DFT-PBEsol gives Bi substituting for Te (site 2 of 3) in a sheet of Hf2TaS3Te3 (1 in 9) (remark: doubtful) an electron work function of 4.56 eV.

r²SCAN+D3(BJ) predicts that the point defect Hf_Mg (11-fold site) in beta′-Mg9Si5 (1 in 18) has an electronic density of states near the Fermi level (within about 0.4 eV) of 0.234 states/eV per atom.

DFT-HSE06 gives KNaMoO2F4(100) (P4/nmm) (6.0 Å film) a ⟨dNN⟩ of 1.980 angstrom, a film thickness (nucleus to nucleus) of 6.357 angstrom and a minimum distance between any two atoms of 1.740 angstrom.

optB88-vdW predicts that the point defect Cl_Se (site 1 of 2) in TiPt2S2Se4 (P-3m1) (1 in 16) (remark: doubtful: it includes the strain energy of another functional's geometry) has a substitution energy E_sub of 0.00 eV.

r²SCAN+rVV10 predicts that a sheet of PbMnBr4 (P2/m) (2 layers) has an IP of 6.74 eV.

HSEsol predicts that Rb3IrO4 (I4/mmm) (remark: doubtful) has a calculated max. energy gap near EF of 1.484 eV.

DFT-HSE06 predicts that RbK3Na2As2(11-20) (P3m1) (13.3 Å film) has a calculated electronic band gap of 0.44 eV.

r²SCAN+rVV10 gives TaRuCoAl (F-43m) an electronic density of states near the Fermi level (within about 0.4 eV) of 0.343 states/eV per atom, a spin polarization around the Fermi energy of 96.91 % and a maximum spin magnetic moment on a single atom of 1.154 Bohr magnetons.

PET-MAD-S 1.6 (machine-learned potential) predicts that AgCu (Cmmm) has a volume per atom of 14.4 Å³ per atom.

optPBE-vdW gives the point defect B_i^{×} in Ta6WC7 (P-1) (42-atom cell) an electronic density of states near the Fermi level (within about 0.4 eV) of 0.326 states/eV per atom.

DFT-r2SCAN predicts that Y4Au3Zn (Pmm2) has an a-axis length of 3.729 angstrom, a unit-cell edge length b of 4.602 angstrom and a c of 11.05 angstrom.

DFT-r2SCAN predicts that the (101) surface of Ga2SnBi2 (I4/mmm) (7.5 Å film) has an E_surf of 0.25 J/m2.